Simulation summary

We ran harmonic transition-state theory on optB88-vdW//rev-vdW-DF2 on bond cleavage in CH₃C(C)CH₃* yielding CH₃C(C)CH₂* and H* on the Mo/N-terminated (001) facet of β-phase Mo₂N (remark: the same calculation in rev-vdW-DF2 missed its lab check on barriers) and found that its log10 of the forward rate constant in s⁻¹ at 200 °C is 5.7, its log10 of the forward rate constant in s⁻¹ at 300 °C is 6.9, its log10 of the forward rate constant in s⁻¹ at 400 °C is 7.7 and its log10 of the backward rate constant in site⁻¹ s⁻¹ at 300 °C and unit coverages is 5.6.
When the elementary step (CH₃)₂NNH₂* + * → N(CH₃)₂* + NH₂* on Ru(0001) is calculated with harmonic transition-state theory on optB88-vdW//rev-vdW-DF2 (remark: the same calculation in rev-vdW-DF2 missed its lab check on barriers), the log10 of the forward rate constant in s⁻¹ at 200 °C is 10.8, the log10 of the forward rate constant in s⁻¹ at 300 °C is 11.2, the log10 of the forward rate constant in s⁻¹ at 400 °C is 11.5, the log10 of the backward rate constant in site⁻¹ s⁻¹ at 300 °C and unit coverages is -2.6 and the log10 of the reaction probability per gas-surface collision at 300 °C is 0.0.